Calculated properties

Sr3WO6 (C2/m, no. 12), (1 1 1)-oriented surface, top layer O, then O and O / r2SCAN / computed band gap at the surface: 2.83 eV
double perovskite Sr2InTaO6, neutral Ta vacancy (V_Ta), μ_Ta at the Ta-rich limit / r2SCAN / E_f: 17.40 eV
MnVBr4 (P2/m, no. 10) / r2SCAN+U+rVV10 / area-normalized exfoliation energy: 13.1 meV Å⁻² / E_exfoliation: 55 meV per atom / single-layer ionisation potential: 6.09 eV / electron affinity (EA) of a single layer: 2.90 eV
Sr2Ti3O8 (C2/m, no. 12), H interstitial (H_i), at the defect's most favorable μ limit / r2SCAN with HSE06 band edges / ΔHf (EF = E_VBM + Eg/2): -0.01 eV
ordered In0.875Al0.125P (F-43m, no. 216), (1 1 0)-oriented surface, top layer P, then In4P2, from the bulk band edges / HSE06 / ionisation energy: 5.63 eV
BPS4 (I222, no. 23), Si substituting for B (Si_B) / r2SCAN+rVV10 with HSE06 band edges / unpaired electron count at charge +1: 0.00 / unpaired electron count at charge 0: 1 / unpaired electron count at charge -1: 0.00
C9H7NaO7 (P-1, no. 2), (1 0 1)-oriented surface, top layer O, then H, from the bulk band edges / HSE06 / electron affinity: 2.97 eV
Sb2F13 (P-1, no. 2), (0 1 2)-oriented surface, top layer F, then F, F, F and F / r2SCAN+rVV10 (remark: The work function lies outside the usual range, so it may be wrong) / work function φ: 10.06 eV
YPt3B (P4mm, no. 99), (1 0 0)-oriented surface, top layer Pt2B, then YPt / r2SCAN / work function φ: 5.18 eV
ZnP2N4 (R-3, no. 148), (10-11)-oriented surface, top layer ZnN3, then PN, from the bulk band edges / HSE06 / ionisation energy: 7.69 eV
MoO3 (P63/m, no. 176), Li interstitial (Li_i) / r2SCAN with HSE06 band edges (remark: further charges may be stable) / emission FWHM at 300 K for hole capture in charge state 0: 0.64 eV
TixTa1−xC (x = 0.233) (Fm-3m, no. 225), chemically disordered alloy / r2SCAN / mean separation between nearest-neighbor titanium and carbon atoms: 2.21 Å / mean separation between nearest-neighbor tantalum and carbon atoms: 2.22 Å
YCoNiSi2 (I-4m2, no. 119), (1 0 1)-oriented surface, top layer Ni, then Si / r2SCAN / work function φ: 4.92 eV
ordered Hf0.5Zr0.5O2 (Pc, no. 7), Sr-W pair (Sr_Hf–W_Hf), alloy in an ordered configuration / PBE0 (remark: some electrons of Sr_Hf–W_Hf(-5) may be the host's own; Sr_Hf–W_Hf(-5) may not be converged) / (3-/5-) CTL above the VBM: 5.57 eV
ZnTe, F substituting for Te (F_Te), at the defect's most favorable μ limit / r2SCAN+rVV10 with HSE06 band edges / ΔHf (EF = E_VBM + Eg/2): 1.96 eV
YCuOSe (P4/nmm), O vacancy / r2SCAN with HSE06 band edges (remark: further charges may be stable) / unpaired electron count at charge +2: 0.00 / unpaired electron count at charge +1: 1 / unpaired electron count at charge 0: 0.00
Ba3Si4P6 (P21/m, no. 11), O substituting for P (O_P), 4f (0.29, 0.0, 0.18), growth limit minimizing the defect's ΔHf / r2SCAN with HSE06 band edges / E_form at the VBM (q = +1): 0.36 eV / E_form at the VBM (q = 0): 1.43 eV / E_form at the VBM (q = -1): 3.03 eV
ZrSiO4 (I41/amd, no. 141), N-Y pair (N_O–Y_Zr) / HSE06 (remark: the host may rearrange around N_O–Y_Zr(+1)) / defect magnetic moment μ in the q = +1 state: 1 μB
CaLaAgTe3 (P21/m, no. 11), Pm substituting for Ca (Pm_Ca) / r2SCAN+rVV10 with HSE06 band edges (remark: 4f levels left out) / (+/0) CTL above the VBM: 1.23 eV / (+/0) CTL below the CBM: 0.02 eV
monoclinic ZrO2 (P21/c, no. 14), Ni substituting for Zr (Ni_Zr) / r2SCAN with HSE06 band edges / (2-/4-) CTL above the VBM: 5.14 eV / (2-/4-) CTL below the CBM: 0.06 eV
LiSrP (P63/mmc, no. 194), (0001)-oriented surface, top layer half a layer of Sr, then LiP, from the bulk band edges / HSE06 (remark: The ionisation energy lies outside the usual range, so it may be wrong) / electron affinity: -0.33 eV
U2Co2Al (P4/mbm, no. 127), (2 0 1)-oriented surface, top layer Co, then U / r2SCAN / scalar surface stress ½ Tr f (positive if tensile): 0.5 N/m
BaSiN2 (Cmce, no. 64), Si vacancy (V_Si) / HSE06 / (3-/4-) CTL above the VBM: 2.14 eV / (3-/4-) CTL below the CBM: 1.98 eV
Hf2MnZn (P4/mmm, no. 123), (1 0 2)-oriented surface, top layer Hf, then MnZn / r2SCAN / surface energy per unit area: 2.13 J m-2
sinoite (Si2ON2), Sn substituting for Si (Sn_Si) / r2SCAN with HSE06 band edges / zero-phonon transition energy for hole capture by the q = -2 defect: 4.47 eV / dFC (hole capture, initial charge state -2): 1.87 eV / average phonon energy for hole capture in charge state -2: 47 meV / lower limit of the Huang-Rhys parameter for hole capture at q = -2: 39.9 / ΔEb (classical, nonradiative hole capture, q = -2): 0.91 eV / luminescence peak if a centre of charge -2 captures a hole radiatively: 2.60 eV
diamond-cubic Ge (Fd-3m), Al on Ge's site next to N on Ge's site / HSE06 / (0/2-) CTL above the VBM: 0.53 eV / (0/2-) CTL below the CBM: 0.21 eV
LiVO2(TeO3) (P212121), interstitial H / r2SCAN with HSE06 band edges / (+/0) CTL above the VBM: 2.02 eV / (+/0) CTL below the CBM: 2.00 eV
MgAl2Te4 (I-4), (100) surface, ending in Te over half a plane of Te and MgAl2 / r2SCAN+rVV10 / height of occupied surface states above the valence-band maximum (VBM): 0.82 eV / energy separation of unfilled surface states below the conduction-band bottom: 0.17 eV / scalar surface stress ½ Tr f (positive if tensile): 0.0 N/m
MgBeS2 (I-42d), Fe on Mg's site / r2SCAN with HSE06 band edges (remark: further charges may be stable) / (+/0) CTL above the VBM: 1.39 eV / (+/0) CTL below the CBM: 2.79 eV / (0/-) CTL above the VBM: 3.52 eV / (0/-) CTL below the CBM: 0.66 eV
L10 MnIr (P4/mmm, no. 123), Pt at infinite dilution / r2SCAN (remark: it replaces Ir; with a chemical potential of -0.66 eV for the replaced atom) / solution energy E_sol (elemental solute reference): -0.96 eV
Ag3NSeO3 (R3c, no. 161), N vacancy (V_N) / DD-RSH-CAM / (+/0) CTL above the VBM: 1.69 eV / (+/0) CTL below the CBM: 0.89 eV / (0/-) CTL above the VBM: 1.96 eV / (0/-) CTL below the CBM: 0.62 eV
NiAlCr4S8 (F-43m, no. 216), (1 1 0)-oriented surface, top layer S (out of CrS2), then CrS (out of CrS2), NiAlCr2S4 and CrS2 / r2SCAN / energy separation of unfilled surface states below the conduction-band bottom: 0.23 eV / scalar surface stress ½ Tr f (positive if tensile): -0.1 N/m